Calculated properties

a-InGaZnO4 at a low density of 5.53 g/cm³, O atom (bonded to 2 In, 1 Ga and 1 Zn; to 1 In, 1 Ga and 1 Zn without the defect; 3.76 Å from the defect) at interstitial H (charge +1; as a hydroxyl; nearest metals Ga at 2.5 Å, In at 2.7 Å, In at 2.7 Å, In at 2.8 Å and Zn at 3.1 Å) by LAK on r2SCAN geometries (remark: such values missed their lab check; a learned potential made the glass) => C_Q (e²qQ/h) of ¹⁷O 4.17 MHz